Calculated properties

[DFT-PBEsol] NbAl (space group Cmmm): incompressibility = 151 GPa
[PET-OMat-S (machine-learned potential)] Cr₅NiTe₆ (space group P-3m1): incompressibility = 49 GPa
[MACE-MPA-0 (machine-learned potential)] Lu₄ZrO₄Se₄ (space group C2/m): incompressibility = 73 GPa
[SevenNet-0+D3(BJ) (machine-learned potential)] MoSeTe (space group P-6m2): incompressibility = 63 GPa
[WC] In₂GaSbAs₂ (space group Imm2): incompressibility = 54 GPa
[DFT-PBEsol] RbSn2AsBr2 (space group P-6m2): incompressibility = 31 GPa
[PET-MAD-S 1.6 (machine-learned potential)] TaAs (space group P-62m): incompressibility = 125 GPa
[PET-MAD-S 1.6 (machine-learned potential)] LiGaF₄ (space group P-43m): incompressibility = 49 GPa
[PET-OMat-S (machine-learned potential)] B₇N₂P₃As₂ (space group Imm2): incompressibility = 170 GPa
[MACE-MPA-0 (machine-learned potential)] MnMoSi2 (space group P21): incompressibility = 159 GPa
[PET-OMat-S (machine-learned potential)] Ga₅AlN₆ (space group R3): incompressibility = 172 GPa
[DFT (r2SCAN)] rutile-type ZrO₂: incompressibility = 213 GPa; vs experiment: ZrO2 (ZrO2 type, 7-coordinated, P21/c): bulk modulus 210 GPa